Simulation summary

Within r2SCAN meta-GGA, tetragonal LaFeGe [P4/nmm] is found to have a max. atomic-sphere spin moment ms of 2.72 μB. tetragonal CrRh₄CuIn₂ [P4/mmm] was studied in r2SCAN meta-GGA, where its max. atomic-sphere spin moment ms equals 2.92 μB. tetragonal Mn₂Pt₆Zn [P4₂/mnm] was studied in r2SCAN meta-GGA, where its max. atomic-sphere spin moment ms equals 3.99 μB and its relative energy of the lowest-lying non-altermagnetic spin structure (lowest altermagnet taken as zero) equals -2.8 meV per magnetic atom. Within r2SCAN+rVV10, monoclinic Rb₂Li₂PuTe₄ [C2/m] is found to have a max. atomic-sphere spin moment ms of 4.57 μB. Within r2SCAN meta-GGA, orthorhombic Pb₂IrO₆ [Pnnm] is found to have a max. atomic-sphere spin moment ms of 0.51 μB and a relative energy of the lowest-lying non-altermagnetic spin structure (lowest altermagnet taken as zero) of -2.7 meV per magnetic atom. cubic TiMnPtGa [F4̄3m] was studied in r2SCAN meta-GGA, where its max. atomic-sphere spin moment ms equals 3.47 μB. monoclinic Tl₂USnS₄ [P2/m] was studied in r2SCAN+rVV10, where its max. atomic-sphere spin moment ms equals 1.92 μB. Within r2SCAN meta-GGA, cubic BaPd₄F₁₂ [Im3̄m] is found to have a max. atomic-sphere spin moment ms of 0.79 μB, a mean spin-splitting energy over the uppermost 1 eV of the occupied bands of 0.019 eV, a splitting between spin-up and spin-down bands averaged over the bottom 1 eV of empty states of 0.021 eV, a maximum current spin polarization of 14 % and a relative energy of the lowest-lying non-altermagnetic spin structure (lowest altermagnet taken as zero) of 16 meV per magnetic atom.